formula	space group	system	theory	remark	result
Dy-Cu-Sn compound Dy2Cu2Sn	Cmmm	-	r2SCAN	4f moments left out	magnetic moment per atom 0.0 Bohr magnetons per atom
copper chromium fluoride CuCrF6	R-3	-	r2SCAN+U	-	modulus of elasticity 115 GPa
Mo-Ga compound MoGa2	Cmcm	(131) face, slab: large	RPBE	-	OH adsorption energy (RPBE) -0.356 eV
Hf(CN2)2	Pbcn	-	the study of doping limits (r2SCAN+rVV10, against HSE06's band edges)	-	E_CBM − E_pin for n-type doping 0.51 eV; Fermi-level limit for hole doping, measured upward from the top of the valence band 1.18 eV; larger of the doping-limit offsets E_C − E_lim(n) and E_lim(p) − E_V 1.18 eV
AgCuCdSiTe4	I-4	-	HSE06	-	calculated minimum direct band gap 1.17 eV
double perovskite La2MgMnO6	-	-	r2SCAN+U	-	bulk elastic modulus 157 GPa
gold gallium antimonide Au2Ga2Sb	P-3m1	-	r2SCAN	-	modulus of rigidity 22 GPa; modulus of elasticity 61 GPa
hafnium aluminum germanide HfAl2Ge	I-4m2	(101) face	r2SCAN+rVV10	-	E_surf 1.5 J/m²
Ti5Nb2O14	P42/mnm	-	r2SCAN	the magnetic order is undecided	site magnetic moment (max.) 0.24 μB; μ_0M 0.10 T; E(lowest non-FM order) − E(FM) 4 meV per magnetic atom
CrGeSbO6	P4_2nm	-	HSE06	-	average volume per atom 10 Å3/atom
vanadium nitride V3N2	R-3c	anion: N	r2SCAN	-	hydrolysis energy (forming NH3) -0.98 eV per H₂O
Ag8FeSb7S8	Cm	-	HSE06	-	calculated energy band gap 0.1 eV